First-principles data

NH$_2$-terminated α-cristobalite SiO$_2$(101) (4.9 NH$_2$/nm²), band of the antisymmetric Si-C stretch of CH3 bonded to Si (mixed with the rock of CH3 bonded to Si; motion of the slab's own bonds; the lower in wavenumber of 2 such; one mode per cell) at the reacting site after the step N-H* + SiMe3(NMe2) → N-SiMe3* + HNMe2, cell area 1.6 nm² by rev-vdW-DF2 (remark: one of several forms of this termination; the product may have lower forms) -> average bond length for the stretching mode 1.882 Å
iridium (space group No. 225), close-packed ledge of type A, with a fourfold microfacet, on (111)-oriented surfaces, obtained from the unreconstructed stepped (223) surface with single-layer steps and 11.0 Å terraces by RPBE on rescaled PBEsol geometries (remark: such dipoles came out smaller than the few measured ones) -> step-induced dipole moment μ per edge repeat (μ > 0 lowers the work function) 0.125 D
amorphous Si$_3$N$_4$ with surface densities of 4.3 NH$_2$ and 4.3 NH per nm², reaction N-H* + MoO2Cl2 → N-MoO2Cl* + HCl at a full inhibitor layer of pinacolborane (bound by HBpin + H* → BC6H12O2* + H2; 1.7 per nm²), 1.16 nm² supercell by rev-vdW-DF2//r²SCAN+rVV10 (remark: not checked against measurements; its edge-sharing tetrahedra may be unusually reactive; one patch of a glass that a learned potential made; the slab has a lower form) -> overall energy change of reaction from isolated reactants to isolated products 0.25 eV
monoclinic (P21/c) HfO2 with Ca on 3.12% of the cation sites and compensating vacancies on 1.56% of the O sites, clamped to the polar phase's (111) plane at -1% biaxial strain, in its own lowest orientation, one quasi-random Hf31CaO63 cell by r²SCAN (remark: not checked against measurements; the monoclinic phase is strongly distorted) -> ε$_r$^S (static, mean) 22.2, clamped static ε$_⊥$, with the long axis at approx. 55° and the twofold axis at approx. 55° to the film normal and the normal within its acute angle 19.9, average high-frequency dielectric constant ε$_∞$ 4.48, smallest principal static relative permittivity, strain-clamped 15.0, intermediate principal low-frequency dielectric constant at constant strain, ionic plus electronic 21.3, greatest principal value of the static relative permittivity tensor at zero strain change 30.3
isolated neutral Hf–Pb diatomic system, zero of energy at infinitely separated atoms, lowest electronic state obtained by scalar-relativistic PBE0 (remark: not checked against measurements) -> V(r = 1 Å) 336.2 eV, V(r = 1.1 Å) 215.9 eV
second transition state of water attack on the SiGe model cluster Si(GeH$_3$)$_3$-GeH$_3$ in aqueous solution (Si–Ge cleavage pathway), 3 further explicit waters, in pure water, direct path with no adduct; at this point: 2 H transfers by B3LYP-D4/C-PCM -> distance between the central Si and the leaving Ge 4.091 Å, magnitude of the imaginary frequency ν‡ 1320 cm⁻¹
an isolated pair of neutral Ni and Rh atoms, lowest electronic state found, positive if the Rh end is positive by scalar-relativistic r²SCAN -> dipole moment at a separation of 0.7 Å 0.73 D, dipole moment at a separation of 0.8 Å 0.74 D, dipole moment at a separation of 0.9 Å 0.72 D, dipole moment at a separation of 1 Å 0.68 D, dipole moment at a separation of 1.1 Å 0.57 D, dipole moment at a separation of 1.2 Å 2.06 D
low-density amorphous InGaZnO$_4$ (5.53 g/cm³), O atom (neighbours Ga at 1.91 Å (which has 4 O), Zn at 1.99 Å (4 O), Zn at 1.99 Å (4 O), Zn at 2.07 Å (4 O); 2.94 Å from the defect) at an O vacancy (charge +1; the missing O was bonded to 1 In, 1 Ga and 1 Zn; nearest metals Ga at 1.7 Å, Zn at 1.9 Å, In at 2.3 Å, Ga at 2.8 Å and Ga at 3.3 Å) by r²SCAN (remark: a learned potential made the glass; this form is never the stable one in HSE06) -> atomic s spin population ρ$_s$ in the PAW sphere 0.005 electrons, spin-up minus spin-down p occupancy of the atom's PAW sphere 0.055 electrons